Simulation summary

MgZnO2 (space group R-3m, No. 166) | SevenNet-l3i5+D3(BJ) (machine-learned potential) | energy relative to the ordered C2/m structure: 2.120 meV per atom